First-principles data

HSE06 predicts that TiFe6Ge4Si2 (space group P6/mmm, #191) ([1-100] axis strained by +3%, remaining dimensions unchanged) has a net spin moment of 0.01 Bohr magnetons per atom.

r²SCAN gives LiMgAu8Zn2Ga4 (space group I4/mmm, #139) a density of states N(E) averaged over approximately EF ± 0.4 eV of 0.247 states/eV per atom.